Computed values

Crystal  Space group  System  Theory  Remark  Result  experimental value
IrTi3Si4  Pm  Ga-on-Si substitution (site 1 of 4), x_Ga = 6.25%  r²SCAN  -  lattice parameter a 4.907 Å; cell length b 3.783 Å; c-axis length 6.223 Å; mean dopant–neighbour distance over the 9 closest atoms 2.621 Å; relative change in volume per atom 0.471 %  -
Ge5Si2C5  Pm  -  GGA-PBEsol  -  electronic density of states near the Fermi level (within about 0.4 eV) 0.090 states/eV per atom  -
Pb3Se2Te  C2/m  (010) surface, film 13.4 angstroms in thickness  GGA-PBE  -  conduction band minimum below the vacuum level 3.99 eV  -
WC-type molybdenum monocarbide  -  (11-20) surface, film 5.8 angstroms in thickness  GGA-PBEsol  -  work function Φ 4.30 eV  MoC (phase not stated): work function 3.8 eV
orthorhombic platinum silicide  Pnma  (001) surface, film 11.9 angstroms in thickness  GGA-PBE  doubtful: it includes the strain energy of another functional's geometry  surface energy σ 1.58 J m⁻²  -
PAsO4  Pnma  two-dimensional structure, 2 ML  DFT-LDA  -  IP 9.02 eV  -
WVCN  R3m  (11-20) surface, film 6.0 angstroms in thickness  r2SCAN+rVV10  doubtful: it includes the strain energy of another functional's geometry  surface energy σ 2.61 J m⁻²  -
lithium hydrosulfide (LiHS)  Pmc21  Br-on-S substitution (site 1 of 2), 1 in every 8 substituted  PBE0@PBE  -  calculated maximum gap around the Fermi energy 3.688 eV; calculated E_gap (HOMO-LUMO) 3.688 eV; total spin magnetic moment of the cell 1 Bohr magnetons; max. atomic spin moment ms 0.225 Bohr magnetons  -
MgCaS2  R-3m  (10-10) surface, film 4.5 angstroms in thickness  HSEsol  -  conduction band minimum below the vacuum level 2.58 eV  -
Pt2Mo-type Ni2V  -  Pt-on-Ni substitution, x_Pt = 10%  DFT-LDA  -  lattice parameter a 2.488 Å; cell length b 3.533 Å; c-axis length 7.508 Å; mean dopant–neighbour distance over the 12 closest atoms 2.543 Å; relative change in volume per atom 3.355 %  -
SnPbCs2I4Br2  Pmmm  -  SevenNet-l3i5 (machine-learned potential)  -  V/N 48.0 Å3/atom  -
Mg3ZnSe4  R-3m  -  PET-MAD-S 1.6 (machine-learned potential)  -  wavenumber of the lowest-lying optical phonon at the Brillouin zone centre (negative if imaginary) 46.69 cm-1  -